Computed values

Fe6ScGe4 (#166), (0001) slab, outermost layer a half-occupied layer of ScGe2, subsurface 3 Fe by r2SCAN → site-projected magnetic moment of the outermost Fe atoms 2.78 Bohr magnetons